m-HfO2, Ti_i center, charge +1, spin 1/2, about Ci symmetry, nucleus: Ti with 6 O at 2.02 to 2.52 Å and 2 Hf at 2.51 Å, part of the defect and with the most spin / r2SCAN on HSE06 geometries (remark: transition-metal guests' couplings missed their lab check; much of the isotropic part may be the PAW potential's error; the orbital term is left out, and may be large; in a test radical the isotropic part was over 25% off the all-electron value) / isotropic ⁴⁷Ti hyperfine coupling a -8.65 MHz
hexagonal GaN, Ti_i center, charge +1, spin 3/2, about C3v symmetry, nucleus: Ti with 6 N at 2.18 to 2.38 Å and 6 Ga at 2.34 to 2.56 Å, part of the defect and with the most spin / r2SCAN on HSE06 geometries (remark: transition-metal guests' couplings missed their lab check; the ground state is unsure; much of the isotropic part may be the PAW potential's error; the orbital term is left out, and may be large; in a test radical the isotropic part was over 25% off the all-electron value) / isotropic ⁴⁷Ti hyperfine coupling a 8.98 MHz